First-principles data

Formula & Symmetry & Functional & Reflectance (450 nm) [%] & Reflectance (550 nm) [%] & Reflectance (633 nm) [%] & Reflectance (650 nm) [%] \\
\hline
Au2AgIn & I-4m2 & DFT (r2SCAN) & 75 & 77 & 79 & 79 \\
HoNiAl4 & Cmcm & DFT (r2SCAN) & 58 & 57 & 56 & 57 \\
calcium tin antimonide (CaSnSb$_{2}$) & #140 & r²SCAN+rVV10 & 53 & 54 & 52 & 52 \\
Ti-Ta-Nb compound TiTa$_{2}$Nb & #123 & DFT (r2SCAN) & 45 & 40 & 59 & 64 \\
sodium copper selenide (NaCuSe$_{3}$) & #15 & DFT (r2SCAN) & 23 & 33 & 36 & 37 \\
strontium lanthanum selenide (Sr$_{4}$LaSe$_{5}$) & #139 & r²SCAN+rVV10 & 15 & 12 & 9 & 8 \\
Mg-Hf-Pd compound Mg$_{2}$HfPd$_{2}$ & #65 & DFT (r2SCAN) & 42 & 47 & 61 & 63 \\
calcium copper arsenide (CaCu$_{4}$As$_{3}$) & #123 & DFT (r2SCAN) & 43 & 42 & 37 & 37 \\